Pt3NiSi4 [P21/m, no. 11] was studied in DFT (r2SCAN), where its shear elastic modulus equals 84 GPa and its Young's modulus of elasticity equals 219 GPa.

anatase-type SnO2 [I41/amd] was studied in G0W0@r2SCAN (with r2SCAN's spin-orbit coupling added), where its calculated direct QP gap (G₀W₀+SOC) equals 4.40 eV and its calculated Eg,dir − Eg (G0W0+SOC) equals 0.47 eV.

Within DFT (r2SCAN), Co2KSb2 [I4/mmm, no. 139] is found to have a shear elastic modulus of 17 GPa and a Young's modulus of elasticity of 43 GPa.

Sc3ZnO [Pm-3m] was studied in DFT (r2SCAN), where its B0 equals 109 GPa.